First-principles data

[rev-vdW-DF2] Al(CH3CH(CH2)CH3)2Cp adsorbed on Al-terminated RuAl(100): change in zero-point energy upon adsorption = -0.07 eV, adsorbate net charge from Bader charge analysis = -1.77 e, adsorption-induced work function shift Δφ for a surface area of 1.61 nm² per adsorbate = 0.00 eV, highest-frequency harmonic mode of the adsorbate = 3081 cm-1
[ωB97M-V//ωB97X-D3(BJ)] gas-phase dissociation Ni(allyl)2⁺ → Ni(allyl) + allyl⁺ (remark: not checked against measurements; the double hybrid and the other functionals disagree): E_diss at 0 K = 3.96 eV
[r2SCAN+rVV10] SiOCH model surface of methylated a-SiO2 (2.8 Si-CH3/nm², 1.4 OH/nm²), reaction O-H* + Ru(EtCp)2 → O-Ru(EtCp)* + EtCpH (Ru(EtCp)2 = bis(ethylcyclopentadienyl)ruthenium) at a full inhibitor layer of (dimethylamino)dimethyl(3,3,3-trifluoropropyl)silane (bound by SiMe2(C2H4CF3)(NMe2) + H* → SiC5H10F3* + C2H7N; 0.7 per nm²), slab cell with a surface area of 1.45 nm² (remark: an unconfirmed saddle; includes a rearrangement of the surface; one patch of a glass that a learned potential made; the slab may have a lower form): partial charge of the reacting O atom at the transition state from Bader analysis = -1.44 e, partial charge of the reacting H atom at the transition state from Bader analysis = 0.44 e, partial charge of the reacting Ru atom at the transition state from Bader analysis = 0.80 e, partial charge of the reacting C atom at the transition state from Bader analysis = -0.18 e
[PBEsol + Landauer transport] O at the Σ7 (21-30)[0001] symmetric tilt grain boundary in hcp Ru, interstitially segregated, 3.28 solute atoms per square nanometre (remark: the same calculation in r2SCAN missed its lab check on pure metals' clean boundaries): Δγ_GB (specific resistance change from the clean GB) = 0.154 fΩ m², AR = 0.734 fΩ m², ⟨R⟩, average electron reflection probability = 51.7 %, area-normalized Landauer conductance = 0.7042 ×10¹⁵ S/m²
[harmonic transition-state theory on r2SCAN+rVV10//rev-vdW-DF2] the reaction SiHCH3* → SiCH3* + H* on Si-terminated IrSi(011) (axes b < a < c) (remark: the same calculation in rev-vdW-DF2 missed its lab check on barriers; the saddle has no imaginary mode on a rigid slab): log10 of the forward rate constant in s⁻¹ at 200 °C = 7.3, log10 of the forward rate constant in s⁻¹ at 300 °C = 8.2, log10 of the forward rate constant in s⁻¹ at 400 °C = 8.9, log₁₀(k_−1/s⁻¹), reverse step, per site with θ = 1 for each reacting adsorbate, T = 300 °C = 7.1
[ωB97X-D3(BJ)] gaseous RuF2(CO), name: carbonyldifluororuthenium: Ru Hirshfeld charge = 0.68 e, Hirshfeld partial charge on each fluorine atom = -0.34 e, Hirshfeld fragment charge of CO = 0.01 e, Hirshfeld spin population on the Ru atom = 1.83, per-atom F Hirshfeld spin population = 0.10, sum of Hirshfeld spin populations on C and O of the carbonyl ligand = -0.02
[LC-ωPBE-D3(BJ)/SMD//B3LYP-D4] aqueous reaction H2O + In(OH)2(OIn(OH)2(H2O))(H2O) → In(OH)3(H2O) + In(OH)3(H2O), un-ionized molecules at 1 M in pure water, without explicit solvation (remark: checked against only a few measurements): Gibbs free energy of reaction at 25 °C = 31.7 kJ mol⁻¹
[DFT (r2SCAN)] amorphous In-Zn-O with In:Zn = 2:1, Zn atom (bonded to 4 O; 3.80 Å from the defect) at an O vacancy holding one H (charge +1; as H on metal; the missing O was bonded to 3 In; nearest metals In at 2.0 Å, In at 2.1 Å, In at 2.8 Å, In at 3.3 Å and In at 3.7 Å) (remark: not checked against measurements; a learned potential made the glass; without the cell's charged background, about 0.2 eV higher per unit of positive charge; with the core hole its sign may differ): initial-state contribution to the Zn 1s binding energy shift from the average over Zn atoms in the defect-free film = 0.31 eV, Zn 1s BE shift (initial state only, same atom, defective minus pristine) = 0.03 eV
[hybrid DFT (HSE06)] 4H-silicon carbide, Mg_Si defect, 4H polytype, charge 0, spin 1, on the quasi-cubic site of Si, about Cs symmetry, nucleus: C with 4 Si at 1.88 to 1.90 Å, 5.47 Å from the atom with the most spin, mean of 2 alike: smallest-magnitude principal value of the ¹³C hyperfine tensor = 0.01 MHz, intermediate-magnitude principal value of the ¹³C hyperfine tensor = -0.28 MHz, ¹³C hyperfine tensor eigenvalue with the largest absolute value = 13.4 MHz, core polarisation term of the ¹³C isotropic HFCC = -5.23 MHz
[HSE06 (partly with r2SCAN force constants) + T-matrix and Boltzmann transport] diamond (carbon), Ce_C defect, defect charge +2, concentration 1e20 cm⁻³, carrier-phonon scattering not included (remark: the same calculation in r2SCAN missed its lab check on dopants that give free carriers; from a small supercell, whose images affect the defect strongly): drop in κ_lat at T = 300 K = 85 %, excess thermal resistivity at 300 K = 2.1 m K/kW
[r2SCAN+rVV10] Cl-terminated Si(100)-(2×1), one Cl per surface dimer atom, reaction SnCl4 → SnCl3* + Cl* (opening one of the surface's Si-Si bonds), slab cell with a surface area of 1.18 nm² (remark: not checked against measurements): E(adsorbed products) − E(separated reactants) = 1.30 eV
[scalar-relativistic r2SCAN] isolated Rh⁰–Re⁰ atom pair, state: lowest found, energy reference: free atoms (remark: not checked against measurements): E_int at R = 0.4 Å = 7624.2 eV, E_int at R = 0.45 Å = 5281.5 eV, E_int at R = 0.5 Å = 3727.9 eV, E_int at R = 0.6 Å = 2003.8 eV, E_int at R = 0.7 Å = 1144.5 eV, E_int at R = 0.8 Å = 664.9 eV